At the r²SCAN ΔSCF on r²SCAN+rVV10 geometries level, a Ga atom (in C2H5Ga; bonded to C, and to 3 Pt of the surface) of reacted GaEt3 (split into C2H5Ga (on Pt) and 2 × C2H5 (on Pt)) on clean Pt(111) surface (areal coverage of 0.94 per square nanometer) (remark: its lab check passed, but had no case like this; its calibration, in a metal, may not carry over; other products may be lower) shows a Ga 2p3/2 core-level binding energy relative to E_F (calibrated against one experimental peak) of 1116.20 eV. According to HSE06 ΔSCF on r²SCAN+rVV10 geometries, a surface Ga atom (bonded to 3 N, and to O of the adsorbate; level with the adsorbate-free surface's top heavy atom) beside intact adsorbed iPrOH on clean (101̄0) surface of GaN (areal coverage of 1.01 per square nanometer) (remark: its lab check passed, but had no case like this; its calibration, in a metal, may not carry over; at best metastable, as a reacted form is lower) has a Ga 2p3/2 core ionization energy (relative to the vacuum level of the surface with no adsorbate, calibrated using one experimental peak) of 1121.88 eV. At the r²SCAN ΔSCF on r²SCAN+rVV10 geometries level, a surface Ga atom (bonded to 3 O, and to N of the adsorbate; 0.9 Å below the adsorbate-free surface's top heavy atom) beside the adsorbed product of the step O-H* + O-W(NtBu)2(NMe2)* → (O)2W(NtBu)2* + HNMe2 (earlier: W(NtBu)2(NMe2)2 binds at O-H and loses NMe2 as HNMe2) on amorphous InGaZnO4 with 6.9 OH per nm² (coverage 0.86 per nm²) (remark: its lab check passed, but had no case like this; one small patch, and a learned potential made the glass; the surface is metastable, as it has a lower form; its calibration, in a metal, may not carry over; the product may have lower forms) shows a Ga 2p3/2 core ionization energy (relative to the vacuum level of the surface with no adsorbate, calibrated using one experimental peak) of 1122.18 eV. At the PBEsol ΔSCF on r²SCAN+rVV10 geometries level, a surface Ga atom (bonded to 3 As, and to I of the adsorbate; 0.2 Å below the adsorbate-free surface's top heavy atom) beside reacted SiH2I2 (split into H2ISi (on As) and I (on Ga)) on clean (110) surface of GaAs (areal coverage of 0.74 per square nanometer) (remark: its lab check passed, but had no case like this; its calibration, in a metal, may not carry over; other products may be lower) shows a Ga 2p3/2 core ionization energy (relative to the vacuum level of the surface with no adsorbate, calibrated using one experimental peak) of 1121.85 eV. At the HSE06 ΔSCF on r²SCAN+rVV10 geometries level, a Ga atom (in C2H6Ga; bonded to 2 C, and to F and O of the surface) of reacted GaMe3 (split into C2H6Ga (on F and O) and CH3 (on Zn)) on fluorinated wurtzite ZnO(101̄0) (F coverage 11.9 nm⁻²) (areal coverage of 0.75 per square nanometer) (remark: its lab check passed, but had no case like this; the surface is metastable, as it has a lower form; its calibration, in a metal, may not carry over; other products may be lower) shows a Ga 2p3/2 core ionization energy (relative to the vacuum level of the surface with no adsorbate, calibrated using one experimental peak) of 1123.69 eV. According to HSE06 ΔSCF on r²SCAN+rVV10 geometries, a surface Ga atom (bonded to 3 O, and to Cl of the adsorbate; 0.1 Å below the adsorbate-free surface's top heavy atom; one of 2 alike) beside the adsorbed product of the step TiCl4 → TiCl3* + Cl* on bare (010) β-Ga₂O₃ (areal coverage of 0.73 per square nanometer) (remark: its lab check passed, but had no case like this; the surface is metastable, as it has a lower form; its calibration, in a metal, may not carry over; the product may have lower forms) has a Ga 2p3/2 core ionization energy (relative to the vacuum level of the surface with no adsorbate, calibrated using one experimental peak) of 1123.86 eV. According to HSE06 ΔSCF on r²SCAN+rVV10 geometries, a surface Ga atom (bonded to 3 As, and to C of the adsorbate; 0.7 Å below the adsorbate-free surface's top heavy atom) beside intact adsorbed CO on clean (110) surface of In₀.₅Ga₀.₅As (areal coverage of 0.69 per square nanometer) (remark: its lab check passed, but had no case like this; the alloy is an ordered stand-in; its calibration, in a metal, may not carry over) has a Ga 2p3/2 core ionization energy (relative to the vacuum level of the surface with no adsorbate, calibrated using one experimental peak) of 1122.07 eV. At the PBEsol ΔSCF on r²SCAN+rVV10 geometries level, a Ga atom (bonded to 3 C, and to O of the surface) of intact adsorbed GaEt3 on surface-hydroxylated m-ZrO₂(1̄11) (4.5 OH_br/nm²) (areal coverage of 0.75 per square nanometer) (remark: its lab check passed, but had no case like this; its calibration, in a metal, may not carry over; a bond of the surface opens) shows a Ga 2p3/2 core ionization energy (relative to the vacuum level of the surface with no adsorbate, calibrated using one experimental peak) of 1120.51 eV. At the r²SCAN ΔSCF on r²SCAN+rVV10 geometries level, a Ga atom (in CH5GaN; bonded to N and C, and to 2 O of the surface) of the adsorbed product of the step O-GaMe2* + NH3 → O-GaMe(NH2)* + CH4 (earlier: GaMe3 binds at O-H and loses Me as CH4) on α-cristobalite SiO2(101) with 4.9 single silanols per nm² (coverage 0.61 per nm²) (remark: its lab check passed, but had no case like this; its calibration, in a metal, may not carry over; the product may have lower forms) shows a Ga 2p3/2 core ionization energy (relative to the vacuum level of the surface with no adsorbate, calibrated using one experimental peak) of 1123.68 eV. According to HSE06 ΔSCF on r²SCAN+rVV10 geometries, a Ga atom (in Cl3Ga; bonded to 3 Cl, and to Ge of the surface) of reacted GaCl3 (inserted into a surface Ge-Si bond) on Si₀.₅Ge₀.₅(100)-2×1 with 1 ML of H (one on every dimer atom) (areal coverage of 0.82 per square nanometer) (remark: its lab check passed, but had no case like this; one random arrangement of the alloy; its calibration, in a metal, may not carry over; other products may be lower) has a Ga 2p3/2 core ionization energy (relative to the vacuum level of the surface with no adsorbate, calibrated using one experimental peak) of 1122.52 eV.